Calculated properties

CoNi4 [I4/m] was studied in TM, where its magnetic moment per atom equals 0.87 μ_B/atom.
Within PBEsol+SOC, the (110) surface of Zr2MnCu [P4/mmm] (4.5 Å film) is found to have a N(E) within ~0.2 eV of EF of 1.218 states/eV per atom, a highest spin moment of any atom of 2.258 μB and a magnitude of the largest atomic orbital magnetic moment of 0.011 μB.
NbV3Te8 [R-3m] was studied in LDA, where its magnetic moment per atom equals 0.24 μ_B/atom.
PtPdSe2S2 [C2/m] was studied in LDA (remark: doubtful: it includes the strain energy of another functional's geometry), where its E_f equals -0.37 eV/atom.